Simulation summary

Fe5Co3 (space group No. 65); DFT-r2SCAN; average interband ε₂ between 800 and 2500 nm 28
Zr6P2S (space group C2/m); DFT-r2SCAN; average interband ε₂ between 800 and 2500 nm 36